First-principles data

## UCd2O5 (space group No. 15), +3% biaxial strain parallel to (001)
PET-MAD-S 1.6 (machine-learned potential) results
average volume per atom: 14.8 Å³/atom